First-principles data

Within r²SCAN+U, monoclinic LiCo₂O₄ in C2/c is found to have a site magnetic moment (max.) of 1.02 μB, a magnetization of 0.00 T and a FM stabilisation energy against the most favourable competing order of -5 meV per magnetic atom.

Within r²SCAN+rVV10, orthorhombic lead sulfide (010) in Cmcm is found to have a surface energy per unit area of 0.2 J m⁻².